AuAm2P2O (C2/m) / r2SCAN meta-GGA / dNN(P–P): 2.17 Å / nearest-neighbour Am–O distance: 2.29 Å / nearest-neighbour Au–P distance: 2.41 Å